Simulation summary

CuMnGaS4 (space group P4_122) was studied in r2SCAN meta-GGA, where its valence-band hole effective mass within the ab plane equals 0.86 m₀ and its m*h,∥c equals 0.81 m₀.